Calculated properties

Formula & Symmetry & Case & Theory & Remark & Result \\
\hline
β-Si3N4(0001) with 6.0 NH2 and 6.0 NH per nm² & - & band of the bend of NH bonded to two Si (mixed with the wag of NH2 bonded to Si; the lower in wavenumber of 2 such; 9 modes per cell), 1.5 nm² cell & rev-vdW-DF2 & such values missed their lab check in r2SCAN+rVV10 & intensity-weighted centroid of the harmonic frequencies 783 cm-1 \\
the reaction AlH2(Cp)* → AlH(Cp)* + H* on Al-terminated θ-CuAl2(001) & - & - & RPBE//rev-vdW-DF2 & the saddle is mainly another motion than the bond's breaking & ETS − EIS, with the adsorbed reactant as initial state 0.73 eV; transition-state energy relative to the gas-phase reactant -0.37 eV \\
isolated neutral H–Xe atom pair & - & lowest electronic state found, positive if the Xe end is positive & scalar-relativistic r2SCAN & - & net electric dipole at a pair distance of 0.25 Å 1.27 D; net electric dipole at a pair distance of 0.3 Å 1.45 D; net electric dipole at a pair distance of 0.35 Å 1.30 D; net electric dipole at a pair distance of 0.4 Å 1.17 D; net electric dipole at a pair distance of 0.45 Å 1.29 D; net electric dipole at a pair distance of 0.5 Å 1.66 D \\
attack by H₂O₂, with retention of its O–O bond, that ruptures the Si–O bond of a Si(OH)₃-OSiH₃ cluster representing SiO₂ in aqueous medium & - & 3 further explicit waters, etchant at 1 mol/L, associative path & PBE0-D3(BJ)/SMD//B3LYP-D4 & this method missed its lab check & relative Gibbs energy of the pre-reactive complex (25 °C, separated reactants as zero) 13.5 kJ/mol; Gibbs free energy of the intermediate (adduct) relative to the separated reactants at 25 °C 75.9 kJ/mol; Gibbs free energy ΔG at 25 °C of the second transition state, in which the Si–O bond breaks and H is transferred, referenced to infinitely separated reactants 94.7 kJ/mol; product-complex free energy at 25 °C, referenced to the free reactants 43.2 kJ/mol \\
porous methylated silica glass (SiCOH) containing two CH3 groups per three Si (modeled by Si₂₇C₁₈O₄₅H₅₄) & - & reaction Si-O + NH3 → Si-NH2 + H-O of one molecule with one Si-O bond, at one 1.63 Å bond picked as typical, with the attacked Si bonded to 4 O, and the leaving O to 2 Si at an angle of 137° to the bond & rev-vdW-DF2 on r2SCAN+rVV10 geometries & the same calculation in r2SCAN+rVV10 missed its lab check on reaction energies; the glass is a bond-switching model & product-state energy with the free molecule plus empty glass as the zero of energy (negative = more stable) 0.40 eV \\
one K atom on free-standing graphene with a trivacancy & - & - & r2SCAN+rVV10 & not checked against measurements & Eb for penetration through the sheet, from the landing site 4.42 eV \\
first transition state (TS1) of aqueous Si–N bond cleavage by H2O, assisted by H₃PO₄, in the Si(NHSiH₃)(NH₂)₂-NHSiH₃ cluster model of silicon nitride & - & 3 further explicit waters, etchant at 1 mol/L, associative path; at this point: Si-O forms & ωB97M-V/SMD//B3LYP-D4 & - & Wiberg bond index of the Si–N bond to the leaving group 0.82; IAO partial charge of the central Si 1.75 e; leaving N atom charge (IAO) -1.19 e; Wiberg bond order (WBO) of the forming silicon–oxygen bond 0.09 \\
Σ13 (111) twist grain boundary in fcc Cu & - & - & LAK + Landauer transport & the same calculation in r2SCAN missed its lab check & specific resistance (resistance × area) 0.117 fΩ m²; average electron reflection coefficient 11.5 %; areal Landauer conductance 0.9864 ×10¹⁵ S/m² \\
polar orthorhombic (Pca21) ZrO2 with Gd on 6.25% of the cation sites, Si on 3.12% of the cation sites and compensating vacancies on 1.56% of the O sites & - & stress-free, one quasi-random Zr29Gd2SiO63 cell & r2SCAN+rVV10 & - & mean static k value at fixed strain 27.5; static relative permittivity εr along the long axis a at constant strain 21.7; clamped static relative permittivity along b 28.0; εc at fixed strain (static, polar axis) 32.8 \\
the reaction Ni(EtCp)2* + H* → Ni(EtCp)* + EtCpH* on Ni-terminated δ-Ni2Si(100) (axes b < a < c) & - & EtCpH: 1-ethylcyclopentadiene & harmonic transition-state theory on rev-vdW-DF2 & this method missed its lab check on barriers; the path may rise further; only an estimate, as no saddle converged & log10 of the forward rate constant in site⁻¹ s⁻¹ at 200 °C and unit coverages 3.0; log10 of the forward rate constant in site⁻¹ s⁻¹ at 300 °C and unit coverages 4.7; log10 of the forward rate constant in site⁻¹ s⁻¹ at 400 °C and unit coverages 5.9; log10(k_rev/s⁻¹) at 300 °C, per site at unit coverages -17.8 \\
fcc Cu(111) / 4 atomic planes of fcc Rh(111) / fcc Cu(111) junction & - & listed from the bottom up, strained by up to 3.9%, close-packed rows parallel, the two leads aligned & PBEsol + Landauer transport & the same calculation in r2SCAN missed its lab check on sharp joins of pure metals; an idealized interface & specific resistance (resistance × area) 0.264 fΩ m²; average electron reflection coefficient 22.6 %; areal Landauer conductance 0.8570 ×10¹⁵ S/m² \\
surface-hydroxylated (1̄11)-oriented monoclinic HfO₂ carrying 2.3 terminally bound and 2.3 bridged OH per nm² & - & reaction O-H* + MoO2Cl2 → O-MoO2Cl* + HCl, 1.31 nm² cell, gas at 10 Pa & transition-state theory on optB88-vdW//r2SCAN+rVV10 & not checked against measurements; with estimated vibrations & Ea for desorption of the gaseous product (Arrhenius, 250 °C) 0.33 eV; common logarithm of k_des in s⁻¹ for the volatile product at 250 °C 11.9 \\
an isolated pair of neutral Ar and Ga atoms & - & lowest electronic state found, relative to the separate atoms & scalar-relativistic LDA & not checked against measurements & pair potential V(r) at r = 0.5 Å 1077.7 eV; pair potential V(r) at r = 0.6 Å 581.1 eV; pair potential V(r) at r = 0.7 Å 332.3 eV; pair potential V(r) at r = 0.8 Å 204.6 eV; pair potential V(r) at r = 0.9 Å 133.0 eV; pair potential V(r) at r = 1 Å 88.75 eV \\
gas-phase reaction WCl3 → WCl2 + Cl & - & - & a collision-limit estimate on PBE0-D3(BJ) with Lindemann falloff & not checked against measurements; a ground state's spin is unsure & decadic logarithm of the maximum rate coefficient in s⁻¹ at 300 °C in 100 Pa of N₂ -25.0 \\
Ag & Fm3̄m & cobalt on a silver site at a coherent twin boundary (CTB) on (111) & r²SCAN & an electronic state is unsure & Bader charge of Co at the site nearest the fault plane 0.31 e; nearest-neighbor distance of Co on the site nearest the fault plane 2.854 Å; Bader charge of Co far from the fault 0.32 e; nearest-neighbor distance of Co far from the fault 2.859 Å; V_rel (far from the fault) -4.4 Å^3 \\
2H-phase MoS₂ (P63/mmc) with 12.5% substitution of Ta for Mo (dopant density 2.3×10²¹ cm⁻³) & - & bulk layered crystal, periodic array of neutral dopants, at the undoped r2SCAN+rVV10 lattice, site symmetry -6m2 & r2SCAN+rVV10 & not checked against measurements & average Ta nearest-neighbor distance 2.427 Å; Ta displacement from the substitutional site 0.00 Å; average bond length of the replaced host atom before doping 2.405 Å \\